r2SCAN+U+rVV10 run on α-VO(SO4) finished: moles of Li atoms taken up per mole of host formula units = 1
the filling of voids (a learned potential's choice of filling) run on PbNiCo3O8 (C2/m) finished: moles of Li atoms taken up per mole of host formula units = 1